Bi4SSeTe4 (Pm) by BEEF-vdW → atomic volume 34.9 Å³/atom
C2HgN2 (I-42d), at 2 GPa by rVV10 → lowest optical phonon frequency at Γ (imaginary shown as negative) 39.09 cm-1
Ca2Ga3 (Immm) by HISS → calculated Eg 0.00 eV
As6GaIn5 (C222) by PET-MAD-S 1.6 (machine-learned potential) → atomic volume 27.4 Å³/atom
Cd2Te7Zn5 (R3m) by MACE-MPA-0 (machine-learned potential) → elastic stiffness constant C44 14.16 GPa, Voigt-Reuss-Hill Poisson ratio ν_VRH 0.322, aggregate compressional wave velocity VP 3.444 km/s, transverse elastic wave velocity in the polycrystal 1.765 km/s, Debye temperature from elastic constants 185.8 K
In4K (I4/mmm) by BEEF-vdW → density of states within about 0.2 eV of the Fermi energy 0.425 states/eV per atom
CdMgSb4Sn2 (I-4) by r2SCAN meta-GGA → calculated Eg 0.35 eV
ClLaTe (P6_3mc) by rev-vdW-DF2 → lowest optical phonon frequency at Γ (imaginary shown as negative) 44.17 cm-1, isotropic average of the lattice thermal conductivity tensor at 300 K 2.765 W/(m·K), lattice thermal conductivity perpendicular to the c axis at 300 K 2.954 W/(m·K), lattice thermal conductivity κL along c at 300 K 2.388 W/(m·K), directionally averaged lattice thermal conductivity at 300 K without isotope scattering 2.788 W/(m·K)